Calculated properties

At the DFT-r2SCAN level, a (100)-oriented Ti7Rh surface (Immm, orthorhombic) (thickness t = 7.7 Å) shows a surface energy per unit area of 2.10 J m-2.

According to DFT-PBEsol, LaNb2Fe9 (C2/m, monoclinic) has an average DOS within approximately ±0.4 eV of the Fermi level of 1.168 states/eV per atom, a spin polarization near the Fermi level of -16.91 % and a largest local magnetic moment (spin contribution) of 2.143 μ_B.

At the r2SCAN+D3(BJ) level, TaSn3S6Se2 (Pm, monoclinic) shows a heat of formation of -0.68 eV/atom.

At the DFT-PBEsol level, P replacing O in tetragonal rutile VO2 (1 out of 16) shows an energy of substitution of 5.77 eV.

At the DFT-HSE06 level, a (110)-oriented Mg2Sc2Co surface (I4/mmm, tetragonal) (thickness t = 8.8 Å) shows a work function Φ of 3.55 eV.

According to DFT-r2SCAN, Cd substituting for Sn in alpha-SnO (P4/nmm) (1 in 16) has an average DOS within approximately ±0.4 eV of the Fermi level of 0.039 states/eV per atom.

According to r2SCAN+SOC, Sc3Sb2S (P-3m1, trigonal) (remark: doubtful: it includes the strain energy of another functional's geometry) has a heat of formation of -1.42 eV/atom.

According to DFT-HSE06, a neutral Sn-on-Si antisite defect (site 2 of 7) in GeSi7C7Sn (Cm, monoclinic) (supercell size: 48 atoms, reference: pure elements) (remark: doubtful: it includes the strain energy of another functional's geometry) has a formation energy of 2.70 eV.

At the DFT-PBEsol level, Ru replacing Rh in RhPd2Cu5 (Fmmm, orthorhombic) (1 out of 4) shows an average DOS within approximately ±0.4 eV of the Fermi level of 0.924 states/eV per atom, a spin polarization near the Fermi level of -5.96 %, a total spin moment per cell of 1.808 μ_B and a largest local magnetic moment (spin contribution) of 0.689 μ_B.

At the BEEF-vdW level, Na replacing Ca (20-fold site) in Ca3Pd2Au7 (C2/m, monoclinic) (1 out of 9) (remark: doubtful: it includes the strain energy of another functional's geometry) shows an energy of substitution of 1.38 eV.

According to DFT-HSE06, a (11-20)-oriented HfNbCN surface (P3m1, trigonal) (thickness t = 7.8 Å) has a work function Φ of 4.01 eV.

At the DFT-r2SCAN level, a neutral missing O atom (site 4 of 5) in La2BiO5 (C2, monoclinic) (supercell size: 32 atoms, reference: pure elements) (remark: doubtful: a reported test of magnetic order or of stability may not show what is said of it) shows a formation energy of 1.08 eV.